Calculated properties

The W–C complex (W_Hf–C_O) in HfO4Zr (Pc, #7) (polar orthorhombic phase, Hf and Zr in alternate (001) planes, charge +1, spin 1/2, on the O site with 2 Hf and 1 Zr at a mean 2.11 Å, about C1 symmetry, nucleus: Zr with 6 O at 2.03 to 2.26 Å and 1 C at 2.36 Å, 2.36 Å from the atom with the most spin) was studied in HSE06 (remark: hardly checked against measurements for such a metal; this charge is never the stable one; the isotropic part is numerically unsure by about 3 MHz; the isotropic part lacks core polarization), where its smallest-magnitude principal value of the ⁹¹Zr hyperfine tensor equals 2.39 MHz, its A(⁹¹Zr) principal value (middle in magnitude) equals 3.79 MHz and its A(⁹¹Zr) principal value (largest in magnitude) equals 4.17 MHz.
Within HSE06, substitutional Au on the Zr site (Au_Zr) in baddeleyite (O2Zr) (charge 0, spin 1/2, about C1 symmetry, nucleus: Zr with 7 O at 2.06 to 2.25 Å, 4.77 Å from the atom with the most spin) (remark: this charge is never the stable one; the isotropic part is numerically unsure by about 3 MHz; the isotropic part lacks core polarization) is found to have a smallest-magnitude principal value of the ⁹¹Zr hyperfine tensor of -2.09 MHz, an A(⁹¹Zr) principal value (middle in magnitude) of -2.17 MHz and an A(⁹¹Zr) principal value (largest in magnitude) of -3.67 MHz.